| Crystal | System | Theory | La 6s component of the MO hosting the attached electron after geometry relaxation of the anion [%] | La 5d component of the MO hosting the attached electron after geometry relaxation of the anion [%] | Weight of the relaxed anion's excess-electron orbital outside the span of the occupied free-atom shells [%] | Root-mean-square (RMS) radius of the orbital occupied by the extra electron in the geometry-optimized anion [Å] |
|---|---|---|---|---|---|---|
| gaseous La(NEtMe)2(OH) | name: bis(ethylmethylamido)(hydroxo)lanthanum | ωB97M-V//ωB97X-D3(BJ) | 44 | 20 | 32 | 3.3 |